Simulation summary

r²SCAN gives VW$_{4}$Mo$_{4}$(001) (space group Fmmm) a γ$_{surf}$ of 3.14 J m-2.